C-substituted m-phase Hf<sub>0.5</sub>Zr<sub>0.5</sub>O<sub>2</sub> (P21/c) with an anion-site C fraction of 1.56% and a compensating O-vacancy fraction of 1.56%, 0 GPa, Hf<sub>16</sub>Zr<sub>16</sub>CO<sub>62</sub> quasirandom supercell, single configuration | r²SCAN+rVV10 | effective number of nearest neighbors of Hf 6.6 | average bond length of Hf 2.127 angstrom | effective number of nearest neighbors of Zr 6.6 | average bond length of Zr 2.142 angstrom | effective number of nearest neighbors of O 3.4 | average bond length of O 2.135 angstrom
polar Pca2₁ phase of HfO<sub>2</sub> doped with N on 3.12% of anion sites and compensated by vacancies on 1.56% of O sites, epitaxially matched to polar-phase (001) at 0% in-plane biaxial strain, oriented to minimize its own energy, Hf<sub>32</sub>O<sub>61</sub>N<sub>2</sub> cell | r²SCAN+rVV10 | effective number of nearest neighbors of Hf 6.7 | average bond length of Hf 2.131 angstrom | effective number of nearest neighbors of O 3.4 | average bond length of O 2.130 angstrom | effective number of nearest neighbors of N 3.8 | average bond length of N 2.120 angstrom
polar Pca2₁ phase of Hf<sub>0.5</sub>Zr<sub>0.5</sub>O<sub>2</sub> doped with C on 3.12% of anion sites and compensated by vacancies on 3.12% of O sites, 0 GPa, Hf<sub>16</sub>Zr<sub>16</sub>C<sub>2</sub>O<sub>60</sub> quasirandom supercell, single configuration | r²SCAN+rVV10 | effective number of nearest neighbors of Hf 6.6 | average bond length of Hf 2.131 angstrom | effective number of nearest neighbors of Zr 6.6 | average bond length of Zr 2.150 angstrom | effective number of nearest neighbors of C 3.9 | average bond length of C 2.168 angstrom
RP Ba<sub>4</sub>Hf<sub>3</sub>O<sub>10</sub>, (001) layer biaxially strained by +2%, I4/mmm space group | r²SCAN+rVV10 (remark: not checked against measurements; functionals give different space groups) | effective number of neighbours coordinating hafnium 6 | maximum displacement of hafnium atoms from their ideal sites 0.04 angstrom | maximum displacement of oxygen atoms from their ideal sites 0.04 angstrom
monoclinic (P21/c) HfO2 with S on 1.56% of the anion sites, stress-free, Hf32O63S cell | r²SCAN+rVV10 | effective number of nearest neighbors of Hf 6.7 | average bond length of Hf 2.132 angstrom | effective number of nearest neighbors of O 3.4 | average bond length of O 2.131 angstrom | effective number of nearest neighbors of S 3.2 | average bond length of S 2.444 angstrom